{"formula": "orthorhombic perovskite CaVO₃", "case": "(100) face, film thickness 5.3 Å", "xc": "r2SCAN meta-GGA", "surface energy [J/m2]": 1.14}